{"compound": "cubic Mo", "space_group": "Im-3m, #229", "system": "dilute Pt impurity", "method": "r²SCAN", "heat of solution of Pt on Mo's site [eV]": 0.35, "heat of solution of Pt on Mo's site at saturation [eV]": 1.05, "change of volume by one atom of Pt on Mo's site [Å³]": -0.3, "binding energy of Pt on Mo's site with a vacancy [eV]": 0.60}